{"formula": "Hf1 P2 Sc1", "sg": "I41/amd", "case": "zirconium incorporated on the hafnium sublattice (Zr_Hf), 1 out of 8", "xc": "r²SCAN", "substitutional energy [eV]": -0.26}
{"formula": "O2 Sc1 Y1", "sg": "R-3m", "case": "vanadium incorporated on the scandium sublattice, 1 out of 7", "xc": "GGA-PBEsol", "calculated occupied-unoccupied gap [eV]": 0.000}